[r²SCAN+U] GdVO4 (I41/amd, tetragonal): magnetic moment per atom = 0.0 Bohr magnetons per atom
[r²SCAN+rVV10] Ra2ThP2 (R-3m, rhombohedral): magnetic moment per atom = 0.0 Bohr magnetons per atom
[DFT (PBE)] Zr7Ge2As2Te6 (R-3m, rhombohedral): magnetic moment per atom = 0.0 Bohr magnetons per atom
[r²SCAN+U] A-site-ordered perovskite TbCu3Fe4O12 (remark: 4f moments left out): magnetic moment per atom = 0.0 Bohr magnetons per atom
[r²SCAN+rVV10] Rb3Sb2Br9 (P-3m1): magnetic moment per atom = 0.0 Bohr magnetons per atom
[r²SCAN+U] Mo2O3(PO4)2 (P-1, triclinic): magnetic moment per atom = 0.0 Bohr magnetons per atom
[r2SCAN meta-GGA] NaCuSc2S4 (R3m): magnetic moment per atom = 0.0 Bohr magnetons per atom
[r²SCAN+U] CoVO4 (Cmcm): magnetic moment per atom = 0.0 Bohr magnetons per atom